DFT-LDA predicts that monoclinic CoNiAgSb₄ [C2/m, monoclinic] (remark: doubtful: it includes the strain energy of another functional's geometry) has a mixing enthalpy with respect to R3̄m Co₂AgSb₄ and R3̄m Ni₂AgSb₄ of 11.13 meV atom⁻¹.